| Crystal | Symmetry | System | Method | Remark | Surface energy σ [J m-2] |
|---|---|---|---|---|---|
| (11-20) ordered Sr0.5Ca0.5Se0.5S0.5 surface | R3m | - | r2SCAN+rVV10 | - | 1.01 |
| Hg2CdZnS4 | I-42m | (102) surface | r²SCAN | - | 0.36 |
| (0001) SnSbSe2S2 surface | P-3m1 | - | r2SCAN+rVV10 | - | 0.15 |
| (10-11) ordered Mg4.5Zn1.5As2Te3 surface | P3m1 | - | r2SCAN+rVV10 | may be polar | 0.74 |
| (110) Ga2NH2F5 surface | C2 | - | r²SCAN | - | 0.65 |
| (110) ordered Mg0.5Cd0.5Te0.25S0.75 surface | Pmn21 | - | r2SCAN+rVV10 | - | 0.54 |
| (110) PtCa2Si3 surface | Fmmm | - | r²SCAN | - | 1.10 |
| (100) BiLi7S2 surface | Pnma | - | r2SCAN+rVV10 | - | 0.56 |
| (01-15) beta-TeO3 surface | - | - | r²SCAN | - | 1.56 |
| Co2NbAl | P63/mmc | (21-30) surface | r²SCAN | - | 2.69 |
| (101) CuZrH surface | P4/nmm | - | r²SCAN | - | 1.87 |
| (021) γ-Ni3Mo surface | - | no spin | r²SCAN | - | 2.57 |
| Y2RuIr3 | R-3m | (12-32) surface | r²SCAN | - | 2.19 |
| (010) Al2ZnSiN4 surface | Cm | - | r²SCAN | - | 2.41 |
| (100) Al3CuO6 surface | C2 | - | r2SCAN+U | - | 1.70 |
| orthorhombic Mn2B | Fddd | (011) surface | r²SCAN | - | 2.38 |